Within HSE06 hybrid DFT, the cesium beryllium plutonium sulfide CsBePuS3 (P21/m) is found to have a calculated smallest direct gap of 2.30 eV.
KNa2CrF6 (P21/c) was studied in HSE06 hybrid DFT, where its calculated smallest direct gap equals 6.06 eV.
the potassium plutonium bromide KPuBr5 (C2/c) was studied in HSE06 hybrid DFT, where its calculated smallest direct gap equals 2.00 eV.
Within HSE06 hybrid DFT, Ba2 Bi2 Ge1 (P21/c) is found to have a calculated smallest direct gap of 0.65 eV, a calculated Eg^SOC of 0.29 eV and a calculated spin-orbit-corrected direct band-gap energy of 0.47 eV.